DFT results

tetragonal TcSrBaO$_{4}$ (P4/nmm, tetragonal) (double counting: following, kelvin: 600) was studied in PBEsol+DMFT at 600 K, paramagnetic, where its gap of the paramagnet by DMFT equals 0.8 eV, its paramagnet's largest lasting local moment along one axis by DMFT equals 2.5 μB and its largest instantaneous local moment along one axis by DMFT equals 2.79 μB.

Within PBE, stannite copper cadmium tin sulfide (I$\bar{4}$2m, tetragonal) is found to have a formation energy of -0.42 eV/atom.

orthorhombic La$_{2}$Pb$_{2}$O$_{7}$ (Imma, orthorhombic) was studied in r²SCAN, where its formation energy equals -2.26 eV/atom.

orthorhombic aluminum arsenite (Pnma, orthorhombic) was studied in r²SCAN+rVV10, where its density equals 5.09 g/cm³, its energy above competing phases equals 220 meV/atom and its cohesive energy equals 5.19 eV/atom.

monoclinic NbSeI$_{3}$ (P2/c, monoclinic) was studied in r²SCAN+rVV10, where its computed least direct gap equals 0.95 eV.

Within r²SCAN+rVV10, monoclinic Ta$_{2}$O$_{4}$ICl (C2/m, monoclinic) is found to have a shear modulus of 39 GPa and a Young's modulus of 95 GPa.

Within r²SCAN, monoclinic YPb$_{2}$SbO$_{6}$ (C2/c, monoclinic) is found to have a net magnetic moment of 0.00 μB/atom.

monoclinic HfRb$_{2}$O$_{3}$ (C2/m, monoclinic) was studied in r²SCAN, where its electronic permittivity by r2SCAN equals 3.44.

Within HSE06, monoclinic TiLiNaO$_{3}$ (C2, monoclinic) is found to have a formation energy of -2.62 eV/atom.

Within HSE06, monoclinic Be$_{3}$CsSeI$_{5}$ (C2, monoclinic) is found to have a computed band gap of 4.41 eV.

rhombohedral Cu$_{4}$Zr$_{3}$Mg (R$\bar{3}$m, rhombohedral) was studied in PBE, where its volume equals 17.1 Å³/atom.

Mo$_{2}$Y$_{2}$O$_{7}$ pyrochlore was studied in r²SCAN, where its formation energy equals -2.90 eV/atom.

Within r²SCAN, cubic GaInCs$_{2}$Br$_{6}$ (Fm$\bar{3}$m, cubic) is found to have an electronic permittivity by r2SCAN of 4.94.

Within PBE, monoclinic gallium niobate (C2/m, monoclinic) is found to have a net magnetic moment of 0.00 μB/atom.

Within r²SCAN, BaLa2Cl8 (C2/m) is found to have a formation energy of -2.81 eV/atom.

Ca2SeS (R-3m) was studied in r²SCAN+rVV10, where its density equals 3.27 g/cm³, its energy above competing phases equals 7 meV/atom and its cohesive energy equals 4.96 eV/atom.